Computed values

compound; symmetry; case; method; remark; mean distance from the doped site to its 4 nearest neighbours [Å]
monoclinic GeSi12C3; Cm; N-for-C substitution (site 1 of 3), 1 in 6; DFT-PBEsol; doubtful: a label or description may not fit the structure that was computed; 2.043
tetragonal CaCuO2; P4/mmm; Sn-for-Cu substitution, 12.5% Sn; DFT-r2SCAN; doubtful: the cells may differ in a second way, such as a distortion that only some of them made, so their differences needn't come from the stated change; 2.006